Hf1 In2 Li2 Pd2 Ti1 (space group P-4m2) / DFT (r2SCAN) / Hf 5d electron count per atom (filled states) 3.1 / centroid of the occupied Hf 5d PDOS (E_VBM = 0) -1.95 eV / Ti 3d electron count per atom (filled states) 2.8 / centroid of the occupied Ti 3d PDOS (E_VBM = 0) -1.25 eV / Pd 4d electron count per atom (filled states) 9.2 / centroid of the occupied Pd 4d PDOS (E_VBM = 0) -3.63 eV
Fe1 La1 Ru1 (space group Imma) / DFT (r2SCAN) / Ru 4d electron count per atom (filled states) 7.4 / centroid of the occupied Ru 4d PDOS (E_F = 0) -1.89 eV
La3Cr2C6 (space group P63/m) / DFT (r2SCAN) / La 5d electron count per atom (filled states) 1.9 / centroid of the occupied La 5d PDOS (E_VBM = 0) -3.02 eV / La 4f electron count per atom (filled states) 0.2 / centroid of the occupied La 4f PDOS (E_VBM = 0) -1.96 eV / Cr 3d electron count per atom (filled states) 4.9 / centroid of the occupied Cr 3d PDOS (E_VBM = 0) -2.12 eV
Al1 Cu4 Ge3 Sr2 (space group P-4m2) / DFT (r2SCAN) / Ge 4p electron count per atom (filled states) 3.5 / centroid of the occupied Ge 4p PDOS (E_F = 0) -2.70 eV
Er4 F1 Na5 O16 Si4 (space group I-4) / DFT (r2SCAN) / Er 5d electron count per atom (filled states) 1.2 / centroid of the occupied Er 5d PDOS (E_VBM = 0) -2.79 eV / Si 3p electron count per atom (filled states) 0.9 / centroid of the occupied Si 3p PDOS (E_VBM = 0) -3.60 eV / O 2p electron count per atom (filled states) 5.1 / centroid of the occupied O 2p PDOS (E_VBM = 0) -1.99 eV
Ni2 Rh2 Si4 Y3 (space group Immm) / DFT (r2SCAN) / Si 3p electron count per atom (filled states) 3.0 / centroid of the occupied Si 3p PDOS (E_F = 0) -3.23 eV
La4Ni3O8 (space group I4/mmm) / r2SCAN+U / O 2p electron count per atom (filled states) 4.9 / centroid of the occupied O 2p PDOS (E_VBM = 0) -3.18 eV
Ga2 La8 Sn1 (space group C2/m) / DFT (r2SCAN) / Ga 4p electron count per atom (filled states) 2.0 / centroid of the occupied Ga 4p PDOS (E_F = 0) -1.37 eV / Sn 5s electron count per atom (filled states) 1.4 / centroid of the occupied Sn 5s PDOS (E_F = 0) -7.10 eV / Sn 5p electron count per atom (filled states) 2.8 / centroid of the occupied Sn 5p PDOS (E_F = 0) -1.88 eV
dimagnesium cobalt pentahydride (space group P4/nmm) / DFT (r2SCAN) / Co 3d electron count per atom (filled states) 8.2 / centroid of the occupied Co 3d PDOS (E_VBM = 0) -2.53 eV / H 1s electron count per atom (filled states) 1.4 / centroid of the occupied H 1s PDOS (E_VBM = 0) -5.78 eV
La2 P3 Pt4 (space group I-4m2) / DFT (r2SCAN) / La 5d electron count per atom (filled states) 2.2 / centroid of the occupied La 5d PDOS (E_F = 0) -3.47 eV / La 4f electron count per atom (filled states) 0.2 / centroid of the occupied La 4f PDOS (E_F = 0) -2.54 eV / Pt 5d electron count per atom (filled states) 8.9 / centroid of the occupied Pt 5d PDOS (E_F = 0) -3.87 eV
Ni4InSb (space group Cmcm) / DFT (r2SCAN) / Ni 3d electron count per atom (filled states) 8.9 / centroid of the occupied Ni 3d PDOS (E_F = 0) -1.85 eV / In 5s electron count per atom (filled states) 1.3 / centroid of the occupied In 5s PDOS (E_F = 0) -5.69 eV / In 5p electron count per atom (filled states) 2.2 / centroid of the occupied In 5p PDOS (E_F = 0) -3.41 eV
As1 Cl6 K2 Rb1 (space group R3) / r2SCAN+rVV10 / As 4p electron count per atom (filled states) 2.2 / Cl 3p electron count per atom (filled states) 5.6 / centroid of the occupied Cl 3p PDOS (E_VBM = 0) -1.70 eV